| crystal | symmetry | system | theory | remark | result |
|---|---|---|---|---|---|
| ordered InTe$_{0.5}$S$_{0.5}$ | Ima2 | +2.4% biaxial strain in the (001) plane | PBEsol | - | longest Te bond length in the first coordination shell 2.827 Å; lattice strain perpendicular to the (001) planes -1.568 % |
| Mg$_6$SeTe$_5$ | Cmmm | - | r2SCAN | - | longest Te bond length in the first coordination shell 3.176 Å |
| V$_3$WSeTe$_7$ | Pm | -1% biaxial strain in the (001) plane | r2SCAN+rVV10 | - | longest Te bond length in the first coordination shell 2.817 Å; lattice strain perpendicular to the (001) planes 0.753 % |
| Cd4SSeTe2 | Pm, #6 | -3% biaxial strain in the (001) plane | PBEsol | - | longest Te bond length in the first coordination shell 2.783 Å; lattice strain perpendicular to the (001) planes 3.366 % |
| Zn$_2$MnTe$_3$ | Cm | +1.6% uniaxial strain along [100] | PBE | - | longest Te bond length in the first coordination shell 2.724 Å; mean lateral strain ε$_{lat}$ -0.464 % |
| Hg$_2$Zn$_2$Se$_3$Te | Pm | at 4 GPa | PBEsol | - | longest Te bond length in the first coordination shell 2.711 Å; volumetric strain -6.515 % |
| GaAuSeTe | R3m | - | PBEsol | doubtful | longest Te bond length in the first coordination shell 2.891 Å |
| Pb$_2$Ge$_2$Se$_3$Te$_3$ | Cm | -1.5% biaxial strain in the (001) plane | rVV10 | - | longest Te bond length in the first coordination shell 3.731 Å; lattice strain perpendicular to the (001) planes 2.300 % |
| CuScOTe | Pmm2 | +3% biaxial strain in the (001) plane | PBEsol | - | longest Te bond length in the first coordination shell 2.566 Å; lattice strain perpendicular to the (001) planes -2.799 % |
| Sb$_2$SeTe$_2$ | C2/m | +0.5% biaxial strain in the (001) plane | PBEsol | - | longest Te bond length in the first coordination shell 3.179 Å; lattice strain perpendicular to the (001) planes -0.411 % |
| WMo3Te8 | Imm2 | -0.5% biaxial strain in the (010) plane | rev-vdW-DF2 | - | longest Te bond length in the first coordination shell 2.733 Å; lattice strain perpendicular to the (010) planes 0.233 % |
| In8SeSTe6 | Cmm2 | +1% uniaxial strain along [001] | PBE | - | longest Te bond length in the first coordination shell 2.865 Å; mean lateral strain ε$_{lat}$ -0.209 % |
| ordered MoSe$_{0.5}$Te$_{1.5}$ | Imm2 | +1% biaxial strain in the (010) plane | rev-vdW-DF2 | - | longest Te bond length in the first coordination shell 2.750 Å; lattice strain perpendicular to the (010) planes -0.547 % |
| Sn2Te3S | Cm | +1.5% biaxial strain in the (010) plane | r2SCAN+D3(BJ) | - | longest Te bond length in the first coordination shell 3.898 Å; lattice strain perpendicular to the (010) planes -1.024 % |
| ordered ZrS$_{1.5}$Te$_{0.5}$ | Pmn2$_1$ | -3% biaxial strain in the (010) plane | rev-vdW-DF2 | - | longest Te bond length in the first coordination shell 2.959 Å; lattice strain perpendicular to the (010) planes 1.941 % |
| MnCrTe$_2$ | Pnnm | +1.5% biaxial strain in the (001) plane | LDA | - | longest Te bond length in the first coordination shell 2.699 Å; lattice strain perpendicular to the (001) planes -1.158 % |
| AgGaSeTe | Cm | -0.8% uniaxial strain along [001] | r2SCAN | - | longest Te bond length in the first coordination shell 3.254 Å |
| MgZn2SeTe2 | Imm2 | -1.6% biaxial strain in the (001) plane | PBEsol | - | longest Te bond length in the first coordination shell 2.749 Å; lattice strain perpendicular to the (001) planes 1.932 % |
| Sn2BiSb3Te8 | Cm | -1.5% biaxial strain in the (100) plane | rev-vdW-DF2 | - | longest Te bond length in the first coordination shell 3.240 Å; lattice strain perpendicular to the (100) planes 1.720 % |
| Cd3SeTe2 | C2 | +3% biaxial strain in the (001) plane | PBEsol | - | longest Te bond length in the first coordination shell 2.853 Å; lattice strain perpendicular to the (001) planes -3.276 % |
| Mo$_3$WSeTe$_7$ | Pm | +2.4% biaxial strain in the (001) plane | r2SCAN+D3(BJ) | - | longest Te bond length in the first coordination shell 2.848 Å; lattice strain perpendicular to the (001) planes -3.101 % |
| W$_2$TeMoO$_{12}$ | Pmmm | at 3 GPa | PBEsol | - | longest Te bond length in the first coordination shell 1.897 Å; volumetric strain -1.273 % |
| Ge$_2$Sb$_2$Te$_5$ | Cm | +1.5% uniaxial strain along [001] | r2SCAN | - | longest Te bond length in the first coordination shell 3.431 Å; mean lateral strain ε$_{lat}$ -0.259 % |
| As2Te3 | C2/m | -0.8% uniaxial strain along [100] | PBE+D3(BJ) | - | longest Te bond length in the first coordination shell 3.123 Å; mean lateral strain ε$_{lat}$ 0.131 % |